DFT results

We ran r2SCAN+U on Ba2Sr6Cu5Co3O24 (space group P2) and found that its formation energy per atom is -1.68 eV per atom.
We ran r²SCAN on monoclinic Bi2O5Sr2 (space group P2_1/c) and found that its bulk modulus is 58 GPa.
When Nb2PdSe4S2 (space group C2/m) is calculated with r2SCAN+rVV10, the ħω_p is 1.91 eV, the root-mean-square Fermi velocity is 4.02 ×10⁵ m/s, the resistivity–mean free path product (ρλ) is 58.8 ×10⁻¹⁶ Ω m², the minimum unscreened plasma frequency is 0.37 eV, the largest principal plasma frequency is 3.06 eV and the electrical resistivity times electron mean free path (ρ·λ) for transport along the best axis is 23.9 ×10⁻¹⁶ Ω m².
When triclinic C16H12Ag2N8 (space group P-1) is calculated with r2SCAN+rVV10, the calculated minimum vertical gap between the valence and conduction bands is 2.71 eV.
When tetragonal Ca2Ni6P5 (space group I4/mmm) is calculated with r²SCAN, the imaginary dielectric function ε_2 (interband only) at 3 eV is 10 and the imaginary dielectric function ε_2 (interband only) at 5 eV is 7.2.
We ran r²SCAN on hexagonal AgBi3Zr5 (space group P6_3/mcm) and found that its mean ε2 over 800–2500 nm (interband only, no Drude term) is 36.
We ran r2SCAN+rVV10 on triclinic AmI2S2 (space group P-1) and found that its Am spin moment magnitude (with SOC) is 5.55 μB and its S spin moment magnitude (with SOC) is 0.18 μB.
When tetragonal CuGeHf4 (space group I422) is calculated with r²SCAN, the DOS at E_F is 1.07 per eV per atom.